Simulation summary

According to LAK on r2SCAN geometries, an O atom (neighbours Ga at 1.88 Å (which has 4 O), Ga at 1.90 Å (4 O), In at 2.07 Å (4 O); 2.77 Å from the defect) at an O vacancy (charge +1; the missing O was bonded to 3 In; nearest metals In at 2.0 Å, In at 2.2 Å, In at 2.3 Å, Ga at 3.3 Å and Ga at 3.7 Å) in low-density amorphous InGaZnO4 (4.75 g/cm³) (remark: not checked against measurements; a learned potential made the glass; this form is never the stable one in HSE06) has a contact hyperfine parameter for O-17 of -106 MHz, a smallest-magnitude principal value of the ¹⁷O hyperfine tensor of -96.0 MHz, a principal ¹⁷O hyperfine coupling constant of intermediate magnitude of -96.0 MHz and a ¹⁷O hyperfine coupling Azz (largest-magnitude principal value) of -126 MHz.